Calculated properties

Compound & Space group & System & Theory & Remark & Result \\
\hline
Al5Ru2Ta & I4/mmm & - & HSE06 & - & lowest zone-center optical phonon frequency (negative if imaginary) 116.7 cm^-1 \\
Cu2Ge4La3 & C2/m & - & MACE-MPA-0 (machine-learned potential) & - & lowest zone-center optical phonon frequency (negative if imaginary) 63.42 cm^-1 \\
Co3GaMn5Nb3 & P3m1 & - & PBEsol & - & lowest zone-center optical phonon frequency (negative if imaginary) 103.6 cm^-1 \\
Be2Hf & P6/mmm & uniaxially strained by +2.25% along [11-20], zero transverse strain & PBEsol & - & lowest zone-center optical phonon frequency (negative if imaginary) 358.9 cm^-1 \\
C4H12Br4CuN2 & C2/c & - & rVV10 & - & lowest zone-center optical phonon frequency (negative if imaginary) 28.59 cm^-1 \\
Co3Fe3Ni2Pt2 & Pm & - & EAM (force field) & doubtful: it relaxed to a cell whose proportions differ from the given one's by over 8% & lowest zone-center optical phonon frequency (negative if imaginary) 84.97 cm^-1 \\
Fe5Hf4Zr & P4/mmm & - & MACE-MPA-0 (machine-learned potential) & - & lowest zone-center optical phonon frequency (negative if imaginary) 45.06 cm^-1 \\
AlNiRu2 & P4/mmm & - & PET-OMat-S (machine-learned potential) & - & lowest zone-center optical phonon frequency (negative if imaginary) 51.34 cm^-1 \\
Nb5Si3Ti & R3 & - & PET-OMat-S (machine-learned potential) & - & lowest zone-center optical phonon frequency (negative if imaginary) 116.4 cm^-1 \\
Cu3Pb3Se5Te & P3m1 & - & SevenNet-l3i5 (machine-learned potential) & - & lowest zone-center optical phonon frequency (negative if imaginary) -47.11 cm^-1 \\
Bi3Sb2ScTe9 & P3m1 & - & SevenNet-l3i5+D3(BJ) (machine-learned potential) & - & lowest zone-center optical phonon frequency (negative if imaginary) 17.02 cm^-1 \\
Ba2CdH6 & I4/mmm & - & WC & - & lowest zone-center optical phonon frequency (negative if imaginary) 71.87 cm^-1 \\
Co7Ti & P-6m2 & - & EAM (force field) & - & lowest zone-center optical phonon frequency (negative if imaginary) 111.3 cm^-1 \\
AgCoPt4Ru2 & P4/mmm & - & PBEsol & - & lowest zone-center optical phonon frequency (negative if imaginary) 85.61 cm^-1 \\
Br3RbTi & P63/mmc & - & PET-OMat-S (machine-learned potential) & - & lowest zone-center optical phonon frequency (negative if imaginary) -142.9 cm^-1 \\
Ag3Co4 & R-3m & - & EAM (force field) & - & lowest zone-center optical phonon frequency (negative if imaginary) 44.44 cm^-1 \\
InS (indium(II) sulfide) & - & sheet & SevenNet-l3i5 (machine-learned potential) & - & lowest zone-center optical phonon frequency (negative if imaginary) 35.32 cm^-1 \\
Au2CaPb2Sr & P-3m1 & - & PET-OMat-S (machine-learned potential) & - & lowest zone-center optical phonon frequency (negative if imaginary) 27.46 cm^-1 \\
Sr2Zr3O8 & C2/m & - & PBEsol & - & lowest zone-center optical phonon frequency (negative if imaginary) 104.6 cm^-1; direction-averaged optical dielectric constant 3.959; static refractive index n(0) averaged over directions 1.990 \\
Al3GaLa2Pt4 & P-4m2 & - & PBEsol & - & lowest zone-center optical phonon frequency (negative if imaginary) 54.88 cm^-1 \\
As3Hg3Pb2Sb3Sn & Cm & - & PBEsol & - & lowest zone-center optical phonon frequency (negative if imaginary) 26.34 cm^-1 \\
Co7Sn & Fm-3m & - & PET-OMat-S (machine-learned potential) & - & lowest zone-center optical phonon frequency (negative if imaginary) 64.98 cm^-1 \\
BaCF & C2/m & - & N12 & - & lowest zone-center optical phonon frequency (negative if imaginary) 54.44 cm^-1 \\
MgZrPd2 & P63/mmc & - & HSE03 & - & lowest zone-center optical phonon frequency (negative if imaginary) 65.80 cm^-1 \\
YReNi4 & F-43m & - & PET-OMat-S (machine-learned potential) & - & lowest zone-center optical phonon frequency (negative if imaginary) 63.59 cm^-1 \\
CoFe4Ni3 & P4/mmm & - & EAM (force field) & - & lowest zone-center optical phonon frequency (negative if imaginary) 77.62 cm^-1 \\
Cr2FeN & P63/mmc & - & PBEsol & - & lowest zone-center optical phonon frequency (negative if imaginary) 79.28 cm^-1 \\
Li2InBiBr6 & R-3 & - & PBEsol & - & lowest zone-center optical phonon frequency (negative if imaginary) 40.84 cm^-1 \\
Cs2I6LaLi & Fm-3m & - & PET-OMAD-S (machine-learned potential) & - & lowest zone-center optical phonon frequency (negative if imaginary) -74.97 cm^-1 \\
PdS (palladium monosulfide) & P63/mmc & - & r2SCAN & - & lowest zone-center optical phonon frequency (negative if imaginary) 85.97 cm^-1 \\
GeZrF6 & Cmme & - & SevenNet-0+D3(BJ) (machine-learned potential) & - & lowest zone-center optical phonon frequency (negative if imaginary) -95.00 cm^-1 \\
Pb3Si & Pmma & - & MACE-MPA-0 (machine-learned potential) & - & lowest zone-center optical phonon frequency (negative if imaginary) 13.26 cm^-1 \\